Calculated properties

With PBEsol, we obtain for Bi substituting for In in α′-Ag3In (space group Pm-3m) (1 in 8) (remark: doubtful) an average DOS within approximately ±0.4 eV of the Fermi level of 0.324 states/eV per atom.